Computed values

We ran harmonic transition-state theory on rev-vdW-DF2 on the reaction (CH3)2NNH2* → N(CH3)2* + NH2* on Ru(0001) precovered with 1.9 chd per nm² (1.59 nm² cell, chd: 1,3-cyclohexadiene) (remark: this method missed its lab check on clean surfaces' barriers; may be too fast, as any rise to the separated fragments isn't counted) and found that its log10(k<sub>f</sub>/s⁻¹) at 200 °C is 10.9, its log10(k<sub>f</sub>/s⁻¹) at 300 °C is 11.3 and its log10(k<sub>f</sub>/s⁻¹) at 400 °C is 11.6.
When Ta on Zr's site next to Y on Zr's site in monoclinic ZrO2 [P21/c] (charge -1, spin 1/2, about C1 symmetry, nucleus: Zr with 7 O at 2.05 to 2.28 Å, 3.43 Å from the atom with the most spin) is calculated with PBEsol on HSE06 geometries (remark: not checked against measurements), the quadrupolar coupling constant of ⁹¹Zr is -22.3 MHz.
We ran transition-state theory with Eckart tunneling on r²SCAN-D4//ωB97X-D3(BJ) on the gas-phase conversion of MoF<sub>5</sub> to Mo(SiHCl<sub>2</sub>)F<sub>4</sub> via silylation by SiH<sub>2</sub>Cl<sub>2</sub> with release of HF (remark: not checked against measurements) and found that its log10(k<sub>∞</sub>/cm³ molecule⁻¹ s⁻¹) at 100 °C is -33.0, its log10(k<sub>∞</sub>/cm³ molecule⁻¹ s⁻¹) at 200 °C is -29.2, its log10(k<sub>∞</sub>/cm³ molecule⁻¹ s⁻¹) at 300 °C is -26.6 and its log10(k<sub>∞</sub>/cm³ molecule⁻¹ s⁻¹) at 400 °C is -24.8.
When the gas-phase ligand exchange Nb((CH3)3CN)(N(CH3)2)3 + SiH2I2 → Nb((CH3)3CN)(N(CH3)2)2I + SiH2IN(CH3)2 is calculated with ωB97M-V//ωB97X-D3(BJ), the Eckart tunneling coefficient of the highest-lying transition state at 100 °C is 1, the Eckart tunneling coefficient of the highest-lying transition state at 200 °C is 1, the Eckart tunneling coefficient of the highest-lying transition state at 300 °C is 1 and the Eckart tunneling coefficient of the highest-lying transition state at 400 °C is 1.
We ran RPBE on r²SCAN+rVV10 geometries on the W/o-Hf<sub>0.5</sub>Zr<sub>0.5</sub>O<sub>2</sub>/W stack in short circuit ((001)-oriented Pca2_1 film, (110)-oriented metal) (8 cation planes thick, ordered alloy, bcc W strained to fit the film, abrupt single-domain model, polarization counted from cubic fluorite, with 1/2 H added for each outermost cation at its top interface, at the bottom electrode) (remark: the same calculation in r2SCAN+rVV10 missed its lab check; includes any change in the interface's bonding) and found that its electron barrier change ΔΦ<sub>n</sub> upon polarization switching (away from the electrode minus toward it) is -0.47 eV.
When an yttrium dopant on a hafnium site paired with a tin dopant on a hafnium site in monoclinic HfO<sub>2</sub> (charge 0, spin 1/2, about C1 symmetry, nucleus: O with 3 Hf at 2.05 to 2.13 Å, 2.74 Å from the atom with the most spin) is calculated with DD-PBE0 on HSE06 geometries, the Fermi contact hyperfine coupling a<sub>iso</sub> of ¹⁷O is -2.97 MHz, the anisotropic part b of the ¹⁷O hyperfine interaction (A∥ = a<sub>iso</sub> + 2b) is -4.15 MHz and the net spin within the atom's Voronoi cell is 0.022 electrons.
We ran optB88-vdW//rev-vdW-DF2 on the reaction Rh(C2H4)2(Cp)* → Rh(C2H4)2* + (Cp)* on Rh(111) precovered with 7.6 CO per nm² (1.57 nm² cell) (remark: the same calculation in rev-vdW-DF2 missed its lab check on clean surfaces' barriers; DFT didn't follow the whole path) and found that its activation barrier relative to the adsorbed reactant is 0.61 eV.
When Si-Si bond cleavage in Si(SiH<sub>3</sub>)(OH)<sub>2</sub>-SiH<sub>3</sub> (a cluster model of silicon) by HF<sub>2</sub>⁻ in aqueous solution (no further explicit waters, etchant at 1 mol/L, associative path) is calculated with ωB97M-V/SMD//B3LYP-D4 (remark: this method missed its lab check; with so few waters the barrier may be far off), the ΔG‡ component at 25 °C from the electronic energy in vacuum is 9.9 kJ/mol, the implicit-solvent correction to the activation free energy at 25 °C is 27.5 kJ/mol, the ΔZPE‡ at 25 °C is -1.7 kJ/mol, the thermal enthalpy contribution to the Gibbs free energy of activation at 25 °C is 0.4 kJ/mol and the entropic contribution (−TΔS‡) to the Gibbs free energy of activation at 25 °C is -2.7 kJ/mol.
We ran r²SCAN on carbon on the silicon site paired with carbon on the silicon site in zinc-blende SiC (in its lowest form at each charge) (remark: the pair may not be bound; not checked against measurements) and found that its relaxation volume in charge state 0 is -19.1 Å³, its lower bound over defect orientations of the formation energy change per unit tensile biaxial strain in the (001) plane, defect charge 0 is 358 meV/%, its biaxial strain coefficient of the defect formation energy ((001) plane, tensile positive), highest value over all orientations, charge state 0 is 382 meV/%, its lowest slope of formation energy vs. tensile strain among defect orientations, uniaxial stress along [110], charge 0 is 190 meV/% and its dE_f/dε for uniaxial stress ∥ [110] (ε > 0 in tension, q = 0, max. over orientations) is 204 meV/%.
When an osmium dopant on a gallium site in GaN (charge 0, spin 1/2, about Cs symmetry, nucleus: N with 3 Ga at 1.92 to 1.96 Å and 1 Os at 2.05 Å, 2.05 Å from the atom with the most spin, mean of 2 alike) is calculated with HSE, the p-orbital spin population in the atom's PAW sphere is 0.025 electrons.
We ran PBEsol on r²SCAN geometries on an additional ruthenium atom in the amorphous SrTiO<sub>3</sub> matrix (charge +3, Fermi level at mid-gap, mean over cells' lowest sites) (remark: not checked against measurements; a learned potential made the glass; this method may prefer other sites) and found that its formation energy in the Ru-rich limit (bulk Ru reference) is 2.40 eV and its solution energy relative to a free Ru atom is -5.36 eV.
We ran DD-PBE0 on HSE06 geometries on Ga on Mg's site next to Sc on Mg's site in MgO [Fm-3m] (charge +1, spin 1/2, about C2v symmetry, nucleus: Sc with 6 O at 2.09 to 2.12 Å, part of the defect, 3.07 Å from the atom with the most spin) (remark: transition-metal guests' couplings missed their lab check; this charge is never the stable one) and found that its isotropic component of the ⁴⁵Sc hyperfine interaction is 3.70 MHz and its (A<sub>∥</sub> − a<sub>iso</sub>)/2 for the ⁴⁵Sc nucleus is 0.56 MHz.